The Al(Mg)–Ti(Mg) complex in B1 MgO (charge +1, spin 1, about C2v symmetry, nucleus: Mg with 6 O at 2.09 to 2.30 Å, 2.98 Å from the atom with the most spin, mean of 2 alike) was studied in r²SCAN on HSE06 geometries (remark: the isotropic part lacks core polarization), where its isotropic hyperfine constant a(²⁵Mg) equals 0.31 MHz and its ²⁵Mg axial hyperfine parameter b (A∥ = a + 2b) equals -0.20 MHz.